DFT results

When interstitial C next to interstitial C in diamond cubic Si [Fd-3m] (charge -1, spin 1/2, about Cs symmetry, nucleus: C with 3 Si at 1.77 to 1.81 Å, part of the defect, 2.66 Å from the atom with the most spin) is calculated with DFT-HSE06, the isotropic ¹³C hyperfine coupling a is -1.23 MHz, the axial ¹³C hyperfine coupling b (A∥ = a + 2b) is -0.55 MHz, the net spin on the atom (in its Voronoi cell) is 0.007 electrons and the net p spin on the atom (in its PAW sphere) is 0.003 electrons.
When substitutional Ti in diamond (carbon) (charge -1, spin 1/2, about D2d symmetry, nucleus: C with 4 C at 1.49 to 1.56 Å, 2.57 Å from the atom with the most spin, mean of 8 alike) is calculated with PBEsol on HSE06 geometries, the isotropic ¹³C hyperfine coupling a is 46.5 MHz, the axial ¹³C hyperfine coupling b (A∥ = a + 2b) is 1.15 MHz and the net spin on the atom (in its Voronoi cell) is 0.014 electrons.